## amorphous InGaZnO4 of low density (5.53 g/cm³), O atom (bonded to 2 In, 1 Ga and 1 Zn at 1.91 to 2.31 Å), defect-free, quenched sample 5
HSE06 on r²SCAN geometries results
remark: such values missed their lab check; a learned potential made the glass
oxygen-17 quadrupolar coupling C_Q: 1.90 MHz